With PBEsol on HSE06 geometries, we obtain for the model's 81 C atoms bonded to four Si in the 4H-SiC in a stack of SiO2/4H-SiC (polar faces, model 3) (remark: atoms' shifts narrowly missed their lab check; one small model of the interface) a mean initial-state C 1s binding-energy shift (relative to the mean line inside the 4H-SiC) of -0.01 eV, a lowest initial-state C 1s binding-energy shift (relative to the mean line inside the 4H-SiC) of -0.77 eV and a highest initial-state C 1s binding-energy shift (relative to the mean line inside the 4H-SiC) of 0.37 eV.